Computed values

- monoclinic Cd4SSeTe2 [Pm], under 1.5 GPa pressure: DFT-LDA hole effective mass (harmonic mean over directions) 0.417 m_0